Computed values

Ga2AlCrS6 (C2/c)
functional: DFT (r2SCAN)
largest spin moment within a sphere: 2.73 μB

Hf2Ag3Au (P4mm)
functional: DFT (r2SCAN)
largest spin moment within a sphere: 0.21 μB

Al1 Cl6 V1 (C2/c)
functional: r2SCAN+U+rVV10
largest spin moment within a sphere: 1.74 μB

Cr2 Na1 O8 Th1 (I-4m2)
functional: r2SCAN+U
largest spin moment within a sphere: 0.73 μB

spiroffite-type Co2Te3O8
functional: r2SCAN+U
largest spin moment within a sphere: 2.59 μB
best other order less best altermagnet: -5.0 meV per magnetic atom

Ca2 Mn1 P3 Pd7 (I-4m2)
functional: DFT (r2SCAN)
largest spin moment within a sphere: 4.33 μB

Cl11 Nb3 Rb1 V1 (Pnma)
functional: r2SCAN+U
largest spin moment within a sphere: 2.45 μB
best other order less best altermagnet: -2.2 meV per magnetic atom

In6ReO12 (R-3)
functional: DFT (r2SCAN)
largest spin moment within a sphere: 0.43 μB